DFT results

CrI2Cl (C2/m, monoclinic) by r²SCAN+U+rVV10 → average spin moment per Cr atom including induced moments 3 μ_B
CaCoGa2 intermetallic (Cmcm, orthorhombic) by r2SCAN meta-GGA → average spin moment per Co atom including induced moments 0.59 μ_B
NiPdF6 (nickel palladium fluoride) (Fm-3m, cubic) by r²SCAN+U → average spin moment per Ni atom including induced moments 2 μ_B
Na3SnCl6 (R3) by r²SCAN+rVV10 → average spin moment per Sn atom including induced moments 1 μ_B